{"compound": "ZrMoO5", "space_group": "C2/c", "system": "N substituting for O (site 2 of 3), 10% N", "method": "SCAN0", "remark": "doubtful", "calculated widest band gap in the vicinity of the Fermi level [eV]": 3.205}
{"compound": "ordered Rb0.8K0.2I", "space_group": "I4/mmm", "system": "(1 1 0) facet, 14.5 Å thin film", "method": "MACE-MPA-0 (machine-learned potential)", "surface formation energy [J m-2]": 0.1}